First-principles data

According to GGA-PBEsol, Sr3Mg2Ag2Bi4 in P-3m1 (+2.4% biaxial strain in the (0001) plane) has a mean atomic volume of 31.0 A^3/atom.
According to HSE06+D3, ordered Hf0.75Zr0.25S2 in C2/m has a theoretical band gap of 1.80 eV.